{"formula": "amorphous SiO2 with a surface OH concentration of 4.1 × 10¹⁴ cm⁻²", "case": "etch step (*O)3Si(OH) + HF(g) + NH3(g) → (*O)2SiF(OH) + *OH + NH3(g) (HF breaking the Si-O back bond, with NH3 as the proton's relay), at a site where one Si atom starts bonded to O at 1.60, O at 1.63, O at 1.64, O at 1.64 Å, 1.45 nm² cell", "xc": "ωB97M-V//r2SCAN+rVV10 with a CCSD(T) cluster correction", "remark": "r2SCAN+rVV10 missed its lab check on barriers; a better way to the gas may need less; a higher saddle may lie on the way; one patch of a glass that a learned potential made; one site of one small amorphous model; the saddle covers only a later part of the step; the surface is metastable, as it has a lower form", "effective activation energy Ea,eff (largest uphill climb from any state to a later one, desorption included) [eV]": 0.78}